Crystal  Symmetry  System  Functional  Volume per atom [Å³ per atom]
Cd<sub>2</sub>SiS<sub>4</sub>  #121  +1% axial strain in the [100] direction  vdW-DF3-opt1  24.0